Calculated properties

With r2SCAN meta-GGA, we obtain for Mg₁₀Ir₁₉B₁₆ (I4̄3m, #217) (remark: metallic, and in good metals electrons carry most of the heat) a bulk modulus divided by modulus of rigidity of 3.08, a longitudinal speed of sound of 5.17 km s⁻¹, a transverse elastic wave velocity vt of 2.46 km s⁻¹, an average sound speed v_avg of 2.77 km s⁻¹, a Debye temperature θD of 349 K and a lower limit of lattice thermal conductivity of 1.0 W/m-K. Calculations on La2PdSn2 (C2/m) with r2SCAN meta-GGA yield a volume per atom of 28.6 A^3/atom.